| formula | symmetry | case | theory | remark | result |
|---|---|---|---|---|---|
| CeBr3 (10-10) surface | P63/m | 13.8 Å thin film | HISS | - | highest spin magnetic moment among all atomic sites 0.991 μB |
| MoGeO4 | I41md | - | HSE06 | - | electronic DOS in a window of about ±0.4 eV centered on the Fermi energy 0.026 states/eV per atom; spin polarization ratio near the Fermi energy 100 %; highest spin magnetic moment among all atomic sites 1.280 μB |
| Y4CTe2 | C2/m | - | vdW-DF-cx | - | calculated energy gap 0.00 eV |
| MgSc2O (11-20) surface | R3m | 8.0 Å thin film | PBEsol | - | E_vac − E_F 3.25 eV |
| LaPdAl11 | P-1 | neutral Al vacancy (V_{Al}) (next to 9 Al, 2 La and 1 Pd), 26-atom host supercell | r²SCAN+rVV10 | - | electronic DOS in a window of about ±0.4 eV centered on the Fermi energy 0.409 states/eV per atom |
| Mg4ScSe5 (100) surface | I4/mmm | 3.8 Å thin film | HSE06 | doubtful: it includes the strain energy of another functional's geometry | surface energy 0.62 J/m² |
| ordered Cd0.25Hg0.75Te (11-20) surface | R3m | 11.5 Å thin film | HISS | - | E_vac − E_CBM 4.18 eV |
| AcScTeO6 | P312 | - | DD-RSH-CAM | - | calculated largest gap near E_F 6.636 eV; calculated HOMO-LUMO gap 6.636 eV |
| TaW3S3Se5 | P1 | substitutional Re impurity at the W site (Re_{W}) (next to 1 S and 5 Se), substituted fraction x = 1/6 | rVV10 | - | energy of substitution 0.82 eV |
| Co2Cu5 | Immm | (100) surface, 4.9 Å film | LDA | - | highest spin magnetic moment among all atomic sites 1.710 μB |
| ordered GaSe0.75S0.25 | Cm | - | r²SCAN+D3(BJ) | - | mass density 4.782 g/cm3; average nearest-neighbor distance 2.406 Å; cell parameter a 16.09 Å; cell length b 3.714 Å; c 6.424 Å; angle β between the conventional lattice vectors a and c 97.56 ° |
| Pb4S3Se | Cmmm | As substituting for S (site 3 of 3), 1 in 12 | PBEsol | - | energy of substitution 1.60 eV |
| RbLaSe2 | R-3m | - | r²SCAN+D3(BJ) | - | heat of formation -2.11 eV atom⁻¹ |
| Gd3YO6 | R-3 | - | r2SCAN | - | highest spin magnetic moment among all atomic sites 6.912 μB |
| Cd7S3SeTe3 | R3m | neutral Cd vacancy (V_{Cd}) (site 7 of 7), supercell size: 42 atoms, reference: pure elements | r²SCAN+D3(BJ) | doubtful: it includes the strain energy of another functional's geometry | formation enthalpy 3.95 eV |
| Na2AcBiSe4 | P2/m | - | DD-RSH-CAM | - | calculated largest gap near E_F 2.253 eV; calculated HOMO-LUMO gap 2.253 eV |
| HfTaSSe3 | P3m1 | neutral native S interstitial (S_{i}), supercell size: 24 atoms, reference: pure elements | SevenNet-0 (machine-learned potential) | doubtful: it includes the strain energy of another functional's geometry | formation enthalpy 1.03 eV |
| Fr2MgF4 | I4/mmm | (100) surface, 4.2 Å film | HISS | - | E_vac − E_CBM 0.92 eV |
| Ti3Co2Al | P4/mmm | - | EAM (force field) | - | lowest ω_opt(Γ) (< 0 if imaginary) 94.94 cm-1 |
| Pd5Au2Cu | I4/mmm | substitutional Pt impurity at the Au site (Pt_{Au}), doped with 12.5% platinum | r²SCAN+SOC | - | electronic DOS in a window of about ±0.4 eV centered on the Fermi energy 1.024 states/eV per atom |
| CdHgZnTe3 | P3m1 | substitutional Cu impurity at the Cd site (Cu_{Cd}) (site 2 of 2), substituted fraction x = 1/8 | HSE06 | - | calculated largest gap near E_F 0.889 eV; calculated HOMO-LUMO gap 0.000 eV |
| YPtP | P-6m2 | - | rMS-RPBEl | - | electronic DOS in a window of about ±0.4 eV centered on the Fermi energy 0.367 states/eV per atom |
| rock-salt NbC | Fm-3m | substitutional Mn impurity at the Nb site (Mn_{Nb}), substituted fraction x = 1/16 | r²SCAN+rVV10 | - | electronic DOS in a window of about ±0.4 eV centered on the Fermi energy 0.386 states/eV per atom; spin polarization ratio near the Fermi energy 9.01 %; highest spin magnetic moment among all atomic sites 3.220 μB |
| Mg5AgIn4 (110) surface | P4/mmm | 4.6 Å thin film | HSEsol | - | electronic DOS in a window of about ±0.2 eV centered on the Fermi energy 0.302 states/eV per atom |
| Nb2VW (110) surface | Fm-3m | 6.7 Å thin film | HSE06 | - | calculated energy gap 0.00 eV |
| ZnNi2Se4 | I41/amd | neutral antisite Zn on the Ni sublattice (Zn_{Ni}), supercell size: 28 atoms, reference: pure elements | r²SCAN+rVV10 | - | formation enthalpy -0.24 eV |
| Hf3GeN2 | P63/mmc | substitutional Sb impurity at the Ge site (Sb_{Ge}), doped with 25% antimony | r2SCAN | - | electronic DOS in a window of about ±0.4 eV centered on the Fermi energy 0.328 states/eV per atom |
| Pd2GeO6 | C2/m | - | PBEsol | doubtful: it includes the strain energy of another functional's geometry | heat of formation -0.88 eV atom⁻¹ |
| Y4BiTe3 | I4/mmm | neutral Bi-on-Te antisite (site 1 of 2), 40-atom cell | PBEsol | doubtful: the average over energy may be far from the value at the Fermi level itself, and can even change the other way | electronic DOS in a window of about ±0.4 eV centered on the Fermi energy 0.490 states/eV per atom |
| RuRhCo | P3m1 | substitutional Mn impurity at the Rh site (Mn_{Rh}), substituted fraction x = 1/9 | PBEsol | - | electronic DOS in a window of about ±0.4 eV centered on the Fermi energy 1.327 states/eV per atom; spin polarization ratio near the Fermi energy -7.39 %; highest spin magnetic moment among all atomic sites 2.310 μB |
| Zr5ZnSn3 | P63/mcm | In substituting for Zn, 1 in 4 | r²SCAN+SOC | - | electronic DOS in a window of about ±0.4 eV centered on the Fermi energy 0.670 states/eV per atom |
| MgVRu2 | P4/mmm | - | r2SCAN | - | heat of formation -0.27 eV atom⁻¹ |